[r²SCAN] additional B atom in a-TiN, in one cell, at the most stable site, with nearby atoms N 1.48, Ti 2.23, Ti 2.43, Ti 2.44, Ti 2.48, Ti 2.58, Ti 2.63, Ti 2.67, Ti 2.83 Å away (remark: a learned potential made the glass): lowest of the three local vibrational mode (LVM) frequencies of B in the frozen host = 364 cm-1, vibrational wavenumber of B in the frozen host (intermediate of three modes) = 469 cm-1, wavenumber of the highest of three localised boron modes in a rigid host = 818 cm-1